DFT results

substrate-free alpha-Ga2O3 film (R-3c corundum) with (10-10) orientation and 3 layers of cations, indexed on a 5.0 × 5.0 × 13.4 Å cell, bare
functional: PBEsol on r²SCAN+rVV10 geometries
remark: not checked against measurements
energy of the crystal that it was cut from relative to the bulk β (C2/m) phase: 24.7 meV per cation